Computed values

At the rev-vdW-DF2 level, Ba$_{3}$HfZr$_{2}$P$_{6}$ (C2/m) (remark: doubtful: it includes the strain energy of another functional's geometry) shows a ΔH$_{mix}$ relative to BaZrP$_{2}$ (R$\bar{3}$m) and BaHfP$_{2}$ (R$\bar{3}$m) of 0.807 meV atom⁻¹.